v2-sregTM run on Sc5SeS5 (100) (C2/m), 10.9 Å film finished: density of states within about 0.2 eV of the Fermi energy = 0.469 states/eV per atom
WC run on Al4ScY5 (P4/mmm) finished: density of states within about 0.2 eV of the Fermi energy = 0.685 states/eV per atom